First-principles data

We ran rev-vdW-DF2 on N* on Ru(0001) with 9.8 pre-adsorbed CH* per nm² (simulation cell of 1.02 nm² in the surface plane) (remark: this method missed its lab check on clean surfaces) and found that its E<sub>f</sub> (vs. NH<sub>3</sub>(g), H<sub>2</sub>(g)) is 0.36 eV and its change in adsorbate binding energy from the clean surface (positive = weakened, negative = strengthened) is 0.73 eV.

We ran r²SCAN+rVV10//rev-vdW-DF2 on adsorbed PH<sub>2</sub> on Mo(110) (remark: the same calculation in rev-vdW-DF2 missed its lab check) and found that its E<sub>f</sub> (vs. PH<sub>3</sub>(g), H<sub>2</sub>(g)) is -2.23 eV.

We ran HSE06 on oxygen interstitial in melt-quenched amorphous InGaZnO<sub>4</sub> (3 K/ps) (at a site where it rests at charge 0 as a peroxide ion, with O bonded to Zn at 1.97 Å, Ga at 2.11 Å, In at 2.29 Å, and O bonded to Zn at 2.08 Å, Zn at 2.14 Å, Fermi level at the conduction band minimum, against ½O2) (remark: a learned potential made the glass; not checked against measurements, and a related check on crystals missed; one site in one model) and found that its E<sub>form</sub>, charge state -2 is -0.94 eV.